Simulation summary

| Formula | Symmetry | System | Method | Remark | Vacuum work function [eV] | observed |
|---|---|---|---|---|---|---|
| hcp cadmium | P63/mmc, No. 194 | (10-11)-oriented surface, thickness t = 7.1 Å | DFT (PBE) | doubtful: the cells may differ in a second way, such as a distortion that only some of them made, so their differences needn't come from the stated change | 3.9 | Cd (P63/mmc): work function = 4.04 eV (approximate, photoelectric threshold) |